crystal; space group; case; functional; remark; result
Ga2AlAs3; I-4m2; -; GFN1-xTB (tight binding); -; B0 59 GPa
trigonal In₂Ga₄As₅Sb; P3m1; -; DFT (PBE); -; E_f -0.25 eV per atom
zinc-blende SiGe; F-43m; -0.75% biaxial strain in the (001) plane; GFN1-xTB (tight binding); -; "elastic strain energy 0.968 meV atom⁻¹; mean biaxial stress (tension positive) -0.896 GPa"
tetragonal Mg₄Sb₂Se; P4/mmm; -; PBEsol+SOC; -; average DOS within approximately ±0.2 eV of the Fermi level 0.388 states/eV per atom
orthorhombic CaCdPI; Pmm2; pressurized to 1 GPa; DFT (PBE); -; lowest zone-centre optic mode frequency (negative when imaginary) 32.37 1/cm
hexagonal Rb₅CuSe₃; P6̄2m; -; PET-MAD-S 1.6 (machine-learned potential); -; B0 13 GPa
CsCl-type LiAu; Pm-3m; -; WC; -; atomic volume 14.4 A^3/atom
Al5GaN6; P31m; -4.5% uniaxial strain along [0001]; DFT (PBEsol); -; static dielectric constant κ 8.9
trigonal Zn₂PBr; P3m1; -; PBE+D3(BJ); without LO-TO splitting; top zone-centre optical mode 353 1/cm
tetragonal Cr₃MoO₁₂; P4; -; DFT (PBE); -; theoretical Eg 0.00 eV
HfTaNb2N4; Pmm2; -1.5% biaxial strain in the (001) plane; DFT (LDA); -; atomic volume 10.3 A^3/atom
monoclinic Ge₅Si₉; C2; (001)-plane biaxial strain: -0.8%; DFT (PBE); -; conduction-band effective mass 0.28 m₀